Simulation summary

Formula & Theory & B0 [GPa] & measured \\
\hline
elemental bismuth-I & BEEF-vdW, Reuss's bound, as under hydrostatic pressure & 22 & bulk modulus = 31.5 GPa (298 K, isothermal) \\